{"formula": "reaction MoCl₅(AsH₃)(g) + e⁻ → MoCl₄(AsH₃)⁺(g) + Cl(g) + 2e⁻", "xc": "ωB97M-V//ωB97X-D3(BJ)", "remark": "not checked against measurements", "thermochemical threshold energy at 0 K [eV]": 10.22}
{"formula": "copper (100) surface, bare before adsorption, with 3.9 × 10¹⁴ H atoms/cm² adsorbed", "case": "simulation cell with a 1.01 nm² cross-section parallel to the surface", "xc": "RPBE//r2SCAN+rVV10", "remark": "r2SCAN+rVV10 missed its lab check on level shifts", "work function [eV]": 4.35, "change in work function from the unmodified surface [eV]": 0.01}
{"formula": "cubic CoAl (cobalt aluminide)", "sg": "Pm3̄m", "case": "Cl bound to the Co vacancy, Cl coordinated by 8 Al and 5 Co, vacancy formation energy included, Cl from HCl releasing H₂, removed Co referenced to elemental Co", "xc": "r2SCAN+rVV10 on rescaled r2SCAN geometries", "remark": "not checked against measurements; run without spin, though r2SCAN would give the crystal moments", "solution energy (without zero-point energy) [eV]": 5.62, "solution energy (with zero-point energy from r2SCAN) [eV]": 5.60}
{"formula": "V_O near the interface of orthorhombic Hf₀.₅Zr₀.₅O₂ with its (100) face on amorphous SiO₂", "case": "1.8 Å into the amorphous SiO2 from interface 1, total charge 0, reaction: Si-Si + H2 → Si-H + H-Si", "xc": "HSE", "remark": "one path at one site in one model; may include a change elsewhere in the stack; not checked against measurements", "energy of the initial state relative to the neutral site alone and H2 in the gas [eV]": 0.23, "energy of the transition state relative to the neutral site alone and H2 in the gas [eV]": 2.60}